KRbCO$_{3}$ in C2/c | r²SCAN + SOC | spin splitting ΔE$_{VB}$ 0.00 meV | valence-band spin-splitting coefficient α 0.00 eV Å | energy separation of the spin-split conduction bands 0.00 meV | SOC-induced spin-splitting parameter α (conduction band) 0.00 eV Å
CuAg$_{4}$Cl$_{5}$ in R3m | r²SCAN + SOC | spin splitting ΔE$_{VB}$ 0.00 meV | energy separation of the spin-split conduction bands 0.00 meV
C6H21BN3P in Cc | r²SCAN + SOC | spin splitting ΔE$_{VB}$ 1 meV | energy separation of the spin-split conduction bands 0.00 meV
LaGeSe$_{3}$ in P2$_{1}$/c | r²SCAN + SOC | spin splitting ΔE$_{VB}$ 0.00 meV | valence-band spin-splitting coefficient α 0.00 eV Å | energy separation of the spin-split conduction bands 0.00 meV | SOC-induced spin-splitting parameter α (conduction band) 0.00 eV Å
La3SbN2 in Pmmn | r²SCAN + SOC | spin splitting ΔE$_{VB}$ 0.00 meV | valence-band spin-splitting coefficient α 0.00 eV Å | energy separation of the spin-split conduction bands 0.00 meV | SOC-induced spin-splitting parameter α (conduction band) 0.00 eV Å
AlRb$_{2}$CsF$_{6}$ in R$\bar{3}$m | r²SCAN + SOC | spin splitting ΔE$_{VB}$ 0.00 meV | valence-band spin-splitting coefficient α 0.00 eV Å | energy separation of the spin-split conduction bands 0.00 meV | SOC-induced spin-splitting parameter α (conduction band) 0.00 eV Å
C$_{6}$H$_{5}$BrN$_{2}$O in P2$_{1}$/c | r²SCAN + SOC | spin splitting ΔE$_{VB}$ 0.00 meV | valence-band spin-splitting coefficient α 0.00 eV Å | energy separation of the spin-split conduction bands 0.00 meV | SOC-induced spin-splitting parameter α (conduction band) 0.00 eV Å
Na2SrCl4 in Cmcm | r²SCAN + SOC | spin splitting ΔE$_{VB}$ 0.00 meV | valence-band spin-splitting coefficient α 0.00 eV Å | energy separation of the spin-split conduction bands 0.00 meV | SOC-induced spin-splitting parameter α (conduction band) 0.00 eV Å
Bi$_{2}$YK$_{3}$S$_{6}$ in C2/m | r²SCAN + SOC | spin splitting ΔE$_{VB}$ 0.00 meV | valence-band spin-splitting coefficient α 0.00 eV Å | energy separation of the spin-split conduction bands 0.00 meV | SOC-induced spin-splitting parameter α (conduction band) 0.00 eV Å
Ga$_{2}$SrP$_{2}$ in P2/m | r²SCAN + SOC | spin splitting ΔE$_{VB}$ 0.00 meV | valence-band spin-splitting coefficient α 0.00 eV Å | energy separation of the spin-split conduction bands 0.00 meV | SOC-induced spin-splitting parameter α (conduction band) 0.00 eV Å
titanite-type CaGe2O5 in C2/c | r²SCAN + SOC | spin splitting ΔE$_{VB}$ 0.00 meV | valence-band spin-splitting coefficient α 0.00 eV Å | energy separation of the spin-split conduction bands 0.00 meV | SOC-induced spin-splitting parameter α (conduction band) 0.00 eV Å
TlCsGeSeS$_{2}$ in C2/m | r²SCAN + SOC | spin splitting ΔE$_{VB}$ 0.00 meV | valence-band spin-splitting coefficient α 0.00 eV Å | energy separation of the spin-split conduction bands 0.00 meV | SOC-induced spin-splitting parameter α (conduction band) 0.00 eV Å
PbNaF$_{3}$ in R3c | r²SCAN + SOC | spin splitting ΔE$_{VB}$ 3 meV | energy separation of the spin-split conduction bands 52 meV | SOC-induced spin-splitting parameter α (conduction band) 0.41 eV Å
La2CuScSe5 in Cmc2_1, orthorhombic | r²SCAN + SOC | spin splitting ΔE$_{VB}$ 0.00 meV | valence-band spin-splitting coefficient α 0.12 eV Å | energy separation of the spin-split conduction bands 6 meV | SOC-induced spin-splitting parameter α (conduction band) 0.10 eV Å
reznitskyite (VMgCaO$_{4}$F) | r²SCAN + SOC | spin splitting ΔE$_{VB}$ 0.00 meV | valence-band spin-splitting coefficient α 0.00 eV Å | energy separation of the spin-split conduction bands 0.00 meV | SOC-induced spin-splitting parameter α (conduction band) 0.00 eV Å
ThK$_{2}$GeTe$_{4}$ in P2/m | r²SCAN + SOC | spin splitting ΔE$_{VB}$ 0.00 meV | valence-band spin-splitting coefficient α 0.00 eV Å | energy separation of the spin-split conduction bands 0.00 meV | SOC-induced spin-splitting parameter α (conduction band) 0.00 eV Å
LaAs5 in P21/m | r²SCAN + SOC | spin splitting ΔE$_{VB}$ 0.00 meV | valence-band spin-splitting coefficient α 0.00 eV Å | energy separation of the spin-split conduction bands 0.00 meV | SOC-induced spin-splitting parameter α (conduction band) 0.00 eV Å
MgBe2As2 in P-3m1 | r²SCAN + SOC | spin splitting ΔE$_{VB}$ 0.00 meV | valence-band spin-splitting coefficient α 0.00 eV Å | energy separation of the spin-split conduction bands 0.00 meV | SOC-induced spin-splitting parameter α (conduction band) 0.00 eV Å
K3Bi2ScS6 in C2/m | r²SCAN + SOC | spin splitting ΔE$_{VB}$ 0.00 meV | valence-band spin-splitting coefficient α 0.00 eV Å | energy separation of the spin-split conduction bands 0.00 meV | SOC-induced spin-splitting parameter α (conduction band) 0.00 eV Å
ScBiTeO$_{6}$ in P$\bar{3}$1c | r²SCAN + SOC | spin splitting ΔE$_{VB}$ 0.00 meV | valence-band spin-splitting coefficient α 0.00 eV Å | energy separation of the spin-split conduction bands 0.00 meV | SOC-induced spin-splitting parameter α (conduction band) 0.00 eV Å
C11H14N4O7 in P-1 | r²SCAN + SOC | spin splitting ΔE$_{VB}$ 0.00 meV | valence-band spin-splitting coefficient α 0.00 eV Å | energy separation of the spin-split conduction bands 0.00 meV | SOC-induced spin-splitting parameter α (conduction band) 0.00 eV Å
VHgAgO$_{4}$ in C2 | r²SCAN + SOC | spin splitting ΔE$_{VB}$ 24 meV | energy separation of the spin-split conduction bands 0.00 meV
strontium monoselenide in P6$_{3}$/mmc | r²SCAN + SOC | spin splitting ΔE$_{VB}$ 0.00 meV | valence-band spin-splitting coefficient α 0.00 eV Å | energy separation of the spin-split conduction bands 0.00 meV | SOC-induced spin-splitting parameter α (conduction band) 0.00 eV Å
PtNaCsP$_{2}$ in Cmcm | r²SCAN + SOC | spin splitting ΔE$_{VB}$ 0.00 meV | valence-band spin-splitting coefficient α 0.00 eV Å | energy separation of the spin-split conduction bands 0.00 meV | SOC-induced spin-splitting parameter α (conduction band) 0.00 eV Å